First-principles data

[HSE06 on r2SCAN geometries] InGaZnO4 (amorphous, low density, 5.53 g/cm³), O atom (bonded to 2 Ga and 1 Zn; 3.34 Å from the defect) at an O vacancy (charge +2; the missing O was bonded to 1 In, 2 Ga and 1 Zn; nearest metals In at 2.4 Å, Ga at 2.5 Å, Zn at 2.5 Å, Ga at 2.7 Å and Ga at 3.3 Å) (remark: such values missed their lab check; a learned potential made the glass): ¹⁷O NMR quadrupolar coupling parameter C_Q = 5.61 MHz
[transition-state theory on optB88-vdW//r2SCAN+rVV10] amorphous SiO2 with 4.1 × 10¹⁴ F atoms/cm², reaction F* + HfCp(NMe2)3 → NMe2* + Hf(C5H5)F(NMe2)2 (HfCp(NMe2)3 = (cyclopentadienyl)tris(dimethylamido)hafnium), 10 Pa gas pressure, 1.45 nm² cell (remark: r2SCAN+rVV10 missed its lab check on sticking probabilities; a higher saddle may lie on the way; a lower path may exist; one patch of a glass that a learned potential made; the slab has a lower form): log10 of the reverse rate constant in s⁻¹ at 250 °C = 5.9, log10 of the reactive uptake coefficient at 250 °C = -0.1
[RPBE//rev-vdW-DF2] bond scission of adsorbed CO2 that gives CO* and O* on ruthenium (10-15) (remark: not checked against measurements): surface reaction energy ΔE, each adsorbate in its own cell = -0.99 eV